According to GGA-PBEsol, wurtzite AlN doped with Zn on 12.5% of cation sites and charge-compensated by vacancies on 4.17% of the N sites (0 GPa, one Al₄₂Zn₆N₄₆ quasirandom supercell, spatially uniform +P to −P switching through P6_3/mmc) has a spontaneous polarization (half the charge switched along c) of 122.7 μC/cm².
At the GGA-PBEsol level, wurtzite GaN doped with Zn on 6.25% of cation sites and charge-compensated by vacancies on 2.08% of the N sites (0 GPa, one Ga₄₅Zn₃N₄₇ quasirandom supercell, spatially uniform +P to −P switching through P6_3/mmc) shows a spontaneous polarization (half the charge switched along c) of 130.4 μC/cm².
At the r²SCAN level, wurtzite AlN alloyed with Gd at 33.3% of the cation sites ((0001) film with εxx = εyy = -1% in the film plane, one Al₃₂Gd₁₆N₄₈ SQS supercell, all dipoles reversed together via the layered hexagonal structure) shows a spontaneous polarization (half the charge switched along c) of 113.4 μC/cm².
According to DFT-LDA, wurtzite AlN alloyed with Gd at 41.7% of the cation sites (0 GPa, one Al₂₈Gd₂₀N₄₈ quasirandom supercell, spatially uniform +P to −P switching through P6_3/mmc) has a spontaneous polarization (half the charge switched along c) of 102.6 μC/cm².
According to r2SCAN+rVV10, wurtzite Al₀.₆₇Sc₀.₃₃N alloyed with Ga at 8.33% of the cation sites ((0001) film with εxx = εyy = +3% in the film plane, one Al₂₈Sc₁₆Ga₄N₄₈ SQS supercell, all dipoles reversed together via the layered hexagonal structure) has a spontaneous polarization (half the charge switched along c) of 88.0 μC/cm², a mean travel of the anions relative to the cations of 0.821 Å and an effective charge of an anion over its travel of -3.15 e.
According to GGA-PBEsol, layer-ordered wurtzite AlN with B on 25% of cation sites, all in every second (0001) cation layer (unstressed, Al₃₆B₁₂N₄₈ simulation cell, collective (uniform) polarization switching through a layered hexagonal intermediate structure) has a spontaneous polarization (half the charge switched along c) of 149.7 μC/cm².
At the GGA-PBEsol level, polar orthorhombic (Pca21) Hf0.5Zr0.5O2 ((111) film at +3% biaxial strain, one quasi-random Hf16Zr16O64 cell, uniform polarization reversal with the polar and spacer layers swapping roles) (remark: not checked against measurements) shows a spontaneous polarization (half the charge switched along c) of 44.8 μC/cm².
At the r2SCAN+rVV10 level, wurtzite Al₀.₇₅Sc₀.₂₅N alloyed with B at 2.08% of the cation sites (0 GPa, one Al₃₅Sc₁₂BN₄₈ quasirandom supercell, spatially uniform +P to −P switching through P6_3/mmc) shows a spontaneous polarization (half the charge switched along c) of 116.5 μC/cm², a mean travel of the anions relative to the cations of 1.073 Å and an effective charge of an anion over its travel of -3.01 e.
According to r²SCAN, wurtzite AlN alloyed with Sc at 27.1% of the cation sites ((0001) film with εxx = εyy = +1% in the film plane, one Al₃₅Sc₁₃N₄₈ SQS supercell, all dipoles reversed together via the layered hexagonal structure) has a spontaneous polarization (half the charge switched along c) of 110.3 μC/cm².
At the r2SCAN+rVV10 level, wurtzite AlN alloyed with Sc at 50% of the cation sites (0 GPa, one Al₂₄Sc₂₄N₄₈ quasirandom supercell, spatially uniform +P to −P switching through P6_3/mmc) shows a spontaneous polarization (half the charge switched along c) of 79.3 μC/cm², a mean travel of the anions relative to the cations of 0.750 Å and an effective charge of an anion over its travel of -3.15 e.
At the DFT-LDA level, wurtzite Al₀.₆₇Sc₀.₃₃N alloyed with B at 8.33% of the cation sites ((0001) film with εxx = εyy = -2% in the film plane, one Al₂₈Sc₁₆B₄N₄₈ SQS supercell, all dipoles reversed together via the layered hexagonal structure) shows a spontaneous polarization (half the charge switched along c) of 110.8 μC/cm².
According to r2SCAN+rVV10, wurtzite Al₀.₆₇Sc₀.₃₃N alloyed with Gd at 8.33% of the cation sites (0 GPa, one Al₂₈Sc₁₆Gd₄N₄₈ quasirandom supercell, spatially uniform +P to −P switching through P6_3/mmc) has a spontaneous polarization (half the charge switched along c) of 102.5 μC/cm², a mean travel of the anions relative to the cations of 1.023 Å and an effective charge of an anion over its travel of -3.02 e.
According to r²SCAN, wurtzite GaN alloyed with Sc at 50% of cation sites, with Sc filling contiguous (0001) planes in turn (unstressed, Ga₂₄Sc₂₄N₄₈ simulation cell, collective (uniform) polarization switching through a layered hexagonal intermediate structure) has a spontaneous polarization (half the charge switched along c) of 114.3 μC/cm².
At the DFT-LDA level, wurtzite GaN:O with 6.25% anion-site substitution and 2.08% of cation sites vacant for charge compensation (unstressed, Ga₄₇N₄₅O₃ simulation cell, collective (uniform) polarization switching through a layered hexagonal intermediate structure) shows a spontaneous polarization (half the charge switched along c) of 132.2 μC/cm².
At the r2SCAN+rVV10 level, wurtzite Al₀.₇₅Sc₀.₂₅N alloyed with Y at 16.7% of the cation sites ((0001) film with εxx = εyy = -1% in the film plane, one Al₂₈Sc₁₂Y₈N₄₈ SQS supercell, all dipoles reversed together via the layered hexagonal structure) shows a spontaneous polarization (half the charge switched along c) of 106.6 μC/cm², a mean travel of the anions relative to the cations of 1.089 Å and an effective charge of an anion over its travel of -2.99 e.
At the r2SCAN+rVV10 level, HfO₂ in the polar orthorhombic Pca2₁ phase with Y on 6.25% of the cation sublattice, layered by filling adjacent cation planes ⊥ b in turn, and charge-compensating vacancies on 1.56% of O sites (unstressed, Hf₃₀Y₂O₆₃ simulation cell, uniform polarization switching through a tetragonal intermediate structure) shows a spontaneous polarization (half the charge switched along c) of 49.3 μC/cm², a mean travel of the anions relative to the cations of 0.537 Å and an effective charge of an anion over its travel of -1.95 e.
At the r²SCAN level, wurtzite GaN alloyed with B at 16.7% of the cation sites ((0001) film with εxx = εyy = -2% in the film plane, one Ga₄₀B₈N₄₈ SQS supercell, all dipoles reversed together via the layered hexagonal structure) shows a spontaneous polarization (half the charge switched along c) of 148.3 μC/cm².
According to GGA-PBEsol, ZnO in the wurtzite structure (biaxially strained (0%) (0001) film, coherent polarization reversal through the layered hexagonal phase) has a spontaneous polarization (half the charge switched along c) of 85.6 μC/cm².
At the r²SCAN level, wurtzite GaN with B on 8.33% of the cation sites ((0001) film at -1% biaxial strain, one quasi-random Ga44B4N48 cell, uniform polarization reversal through the layered hexagonal structure) shows a spontaneous polarization (half the charge switched along c) of 141.4 μC/cm².
According to DFT-LDA, wurtzite AlN with B on 4.17% of the cation sites ((0001) film at -1% biaxial strain, one quasi-random Al46B2N48 cell, uniform polarization reversal through the layered hexagonal structure) has a spontaneous polarization (half the charge switched along c) of 143.2 μC/cm².
At the DFT-LDA level, wurtzite AlN alloyed with B at 16.7% of the cation sites ((0001) film with εxx = εyy = 0% in the film plane, one Al₄₀B₈N₄₈ SQS supercell, all dipoles reversed together via the layered hexagonal structure) shows a spontaneous polarization (half the charge switched along c) of 144.5 μC/cm².
According to r2SCAN+rVV10, wurtzite Al₀.₆₇Sc₀.₃₃N alloyed with Ga at 16.7% of the cation sites ((0001) film with εxx = εyy = -2% in the film plane, one Al₂₄Sc₁₆Ga₈N₄₈ SQS supercell, all dipoles reversed together via the layered hexagonal structure) has a spontaneous polarization (half the charge switched along c) of 124.7 μC/cm², a mean travel of the anions relative to the cations of 1.216 Å and an effective charge of an anion over its travel of -2.94 e.
According to GGA-PBEsol, layer-ordered wurtzite AlN with Sc on 41.7% of cation sites, all in every second (0001) cation layer (unstressed, Al₂₈Sc₂₀N₄₈ simulation cell, collective (uniform) polarization switching through a layered hexagonal intermediate structure) has a spontaneous polarization (half the charge switched along c) of 108.3 μC/cm².
According to r2SCAN+rVV10, wurtzite AlN alloyed with Gd at 8.33% of the cation sites ((0001) film with εxx = εyy = +2% in the film plane, one Al₄₄Gd₄N₄₈ SQS supercell, all dipoles reversed together via the layered hexagonal structure) has a spontaneous polarization (half the charge switched along c) of 117.6 μC/cm², a mean travel of the anions relative to the cations of 1.088 Å and an effective charge of an anion over its travel of -3.03 e.
According to r2SCAN+rVV10, wurtzite AlN alloyed with Sc at 33.3% of cation sites, with Sc filling contiguous (0001) planes in turn (unstressed, Al₃₂Sc₁₆N₄₈ simulation cell, collective (uniform) polarization switching through a layered hexagonal intermediate structure) has a spontaneous polarization (half the charge switched along c) of 119.3 μC/cm², a mean travel of the anions relative to the cations of 1.187 Å and an effective charge of an anion over its travel of -2.92 e.
According to r2SCAN+rVV10, wurtzite AlN alloyed with Gd at 16.7% of the cation sites ((0001) film with εxx = εyy = +1% in the film plane, one Al₄₀Gd₈N₄₈ SQS supercell, all dipoles reversed together via the layered hexagonal structure) has a spontaneous polarization (half the charge switched along c) of 116.4 μC/cm², a mean travel of the anions relative to the cations of 1.127 Å and an effective charge of an anion over its travel of -3.00 e.
At the r2SCAN+rVV10 level, ZrO₂, polar orthorhombic phase (Pca21) ((111) film, -3% biaxial strain, homogeneous switching via the tetragonal phase) (remark: not checked against measurements; the tetragonal structure is distorted) shows a spontaneous polarization (half the charge switched along c) of 60.2 μC/cm² and a spontaneous polarization (normal to the film) of 36.3 μC/cm².
At the GGA-PBEsol level, wurtzite Al₀.₆₇Sc₀.₃₃N alloyed with Y at 8.33% of the cation sites ((0001) film with εxx = εyy = -2% in the film plane, one Al₂₈Sc₁₆Y₄N₄₈ SQS supercell, all dipoles reversed together via the layered hexagonal structure) shows a spontaneous polarization (half the charge switched along c) of 113.2 μC/cm².
At the r2SCAN+rVV10 level, wurtzite AlN with Sc on 8.33% of the cation sites (stress-free, one quasi-random Al44Sc4N48 cell, uniform polarization reversal through the layered hexagonal structure) shows a spontaneous polarization (half the charge switched along c) of 129.3 μC/cm², a mean travel of the anions relative to the cations of 1.155 Å and an effective charge of an anion over its travel of -2.98 e.
At the DFT-LDA level, wurtzite GaN alloyed with Gd at 25% of the cation sites (0 GPa, one Ga₃₆Gd₁₂N₄₈ quasirandom supercell, spatially uniform +P to −P switching through P6_3/mmc) shows a spontaneous polarization (half the charge switched along c) of 115.8 μC/cm².
At the GGA-PBEsol level, wurtzite ZnO alloyed with Mg at 16.7% of the cation sites ((0001) film with εxx = εyy = +3% in the film plane, one Zn₄₀Mg₈O₄₈ SQS supercell, all dipoles reversed together via the layered hexagonal structure) shows a spontaneous polarization (half the charge switched along c) of 71.1 μC/cm².
According to r2SCAN+rVV10, wurtzite GaN doped with Mg on 6.25% of cation sites and charge-compensated by vacancies on 2.08% of the N sites (0 GPa, one Ga₄₅Mg₃N₄₇ quasirandom supercell, spatially uniform +P to −P switching through P6_3/mmc) has a spontaneous polarization (half the charge switched along c) of 129.8 μC/cm², a mean travel of the anions relative to the cations of 1.271 Å and an effective charge of an anion over its travel of -2.99 e.